r2SCAN run on low-density amorphous InGaZnO4 (4.75 g/cm³), O atom (bonded to 3 In; 3.77 Å from the defect) at interstitial H (charge -1; as a hydroxyl; nearest metals Zn at 2.6 Å, In at 2.8 Å, In at 2.8 Å, Zn at 2.9 Å and Zn at 3.1 Å) (remark: not checked against measurements; a learned potential made the glass; it may ionize in a larger cell; metals trap two of the electrons, and in HSE06 such forms are almost never as stable as charge +1; without the cell's charged background, about 0.2 eV higher per unit of positive charge; with the core hole its sign may differ) finished: initial-state O 1s core-level binding energy shift relative to the O average in the defect-free film = 0.04 eV, initial-state chemical shift of the O 1s XPS binding energy from the same atom's defect-free value = -0.02 eV